- ScBrI2 in C2/m: r2SCAN+D3(BJ)+SOC atomic volume 35.2 Å3/atom
- CdHgZn2Te4 in P-42m: Stillinger-Weber (force field) atomic volume 31.0 Å3/atom